CdMgSSe in P3m1, +1.5% biaxial strain in the (11-20) plane by PBE → theoretical band gap E_g 1.17 eV
cubic CdTe, +4.5% shear strain between [110] and [001] by HSE06@PBE → theoretical band gap E_g 1.32 eV [observed: unstrained CdTe (sphalerite, F-43m): band gap = 1.5 eV (at Γ)]
GeS, isolated sheet by PBE → theoretical band gap E_g 1.78 eV
Au2ClBr in I41md, -3.6% biaxial strain in the (001) plane by PBE0@PBE → theoretical band gap E_g 3.50 eV
Ta2O5 in I4/mmm, at 5 GPa by HSE06@PBE → theoretical band gap E_g 3.54 eV [observed: Ta2O5 (phase not stated) at ambient pressure: band gap = 3.9 eV]
Al3B5N8 in Pmm2, at 1 GPa by HSE06@PBE → theoretical band gap E_g 4.20 eV
Sn3GeS8 in P2/m by HSE06 → theoretical band gap E_g 1.75 eV
WMo2 in P-3m1, +1% biaxial strain in the (0001) plane, other dimensions held by PBEsol → theoretical band gap E_g 0.00 eV
In2AlN3 in P3m1 by PBE → theoretical band gap E_g 0.17 eV
cubic SrF2 in Fm-3m, -0.5% biaxial strain in the (110) plane by GW (G0W0 from PBE) → theoretical band gap E_g 10.22 eV
InZnSiN3 in Cc, +2.4% biaxial strain in the (001) plane, other dimensions held by HSE06@PBE → theoretical band gap E_g 2.57 eV
NbSe2 in R3m, at 8 GPa by r2SCAN → theoretical band gap E_g 0.00 eV [observed: NbSe2 (trigonal prismatic polymorph) at ambient pressure: band gap = 0 eV (a metal, no gap)]